Computed values

PBEsol predicts that tetragonal TiMnTe8 (P422) has a bulk modulus B0 of 33 GPa.
r²SCAN gives Al substituting for Ni in NiTeO (P4/nmm) (1 in 8) (remark: doubtful: it relaxed to a cell whose proportions differ from the given one's by over 8%) a DOS within ~0.4 eV of EF of 0.237 states/eV per atom, an electron spin polarization in an energy window around EF of 4.69 %, a total spin magnetic moment of the cell of 13.02 μ_B and a largest local magnetic moment (spin contribution) of 1.583 μ_B.
PET-OMat-S (machine-learned potential) gives tetragonal KHI2 (I4/mcm) a formation energy of -0.9 eV per atom.
r²SCAN gives Ge replacing As (site 2 of 2) in a sheet of arsenious oxide (substitution level 1/8) a substitutional energy of 0.5 eV.
LDA gives tetragonal Sc2Ir5B2Si (P4/mbm) a DOS within ~0.4 eV of EF of 0.257 states/eV per atom.
PBEsol gives the (110) surface of Mn2TiS4 (C2/m) (9.4 Å film) a DOS within ~0.2 eV of EF of 0.618 states/eV per atom, an electron spin polarization in an energy window around EF of -11.60 % and a largest local magnetic moment (spin contribution) of 3.077 μ_B.
MACE-MPA-0 (machine-learned potential) predicts that FeCo3Ni2 (P-1) has an atomic volume of 11 Å^3/atom.
PET-MAD-S 1.6 (machine-learned potential) predicts that the (100) surface plane of orthorhombic In3PAs2 (Imm2) (6.4 Å thick film) has an E_surf of 0.7 J/m^2.
mBEEF gives W replacing vanadium in tetragonal Nb6VPd (I4/mmm) (substitution level 1/4) a DOS within ~0.4 eV of EF of 0.976 states/eV per atom.
HSE06 predicts that the (100) surface plane of tetragonal PdTl2Br2Cl4 (I4/mmm) (6.9 Å thick film) has a calculated band-gap energy of 1.9 eV.
PBEsol gives a (100) film of SrTeO4 (about 8 Å thick, with S for the outermost O) a WF of 5.3 eV.
r²SCAN gives tetragonal K2Li2SeTe (P4mm) a lattice constant a of 4.666 angstrom and a unit-cell parameter c of 7.499 angstrom.
PBEsol gives tetragonal Pt4Ag5 (I4/mmm) a single-crystal elastic constant C33 of 215.0 GPa, a single-crystal elastic constant C44 of 77.88 GPa, a Voigt-Reuss-Hill Poisson ratio ν_VRH of 0.371, a longitudinal wave velocity of the polycrystalline aggregate of 3.965 km/s, a transverse elastic wave velocity in the polycrystal of 1.798 km/s and a Debye temperature from elastic wave velocities of 240.4 K.
PET-OMat-S (machine-learned potential) gives tetragonal Pt5Ni3 (P4/mmm) a bulk modulus B0 of 220 GPa.
HSE06 predicts that a two-dimensional crystal of monoclinic WMoO6 (Pm) (1-layer) has a calculated lowest direct band-gap energy E_dir of 3.503 eV.
LDA predicts that the (110) surface plane of tetragonal Nb2MnPd (P4/mmm) (8.1 Å thick film) has a WF of 4.5 eV.